a learned potential (on structures that it relaxed and DFT didn't) predicts that Ho2ScRu2Si3 (space group Cmcm) (ion: O, by: interstitial, directions: 1) has an oxygen interstitial migration energy along the most favorable pathway (machine-learning potential) of 0.83 eV.